First-principles data

a Si vacancy near the interface of SiO2 on the polar faces of 4H-SiC (model 4), 6.4 Å into the 4H-SiC from interface 2, the C face, (000-1), of 4H-SiC against SiO2, at a site bonded to 4 C by HISS (remark: one site in one model; the same calculation in HSE06 missed its lab check) -> transition level above valence band of 4H-SiC (-1/-2) 2.87 eV, transition level above valence band of 4H-SiC (-2/-3) 3.25 eV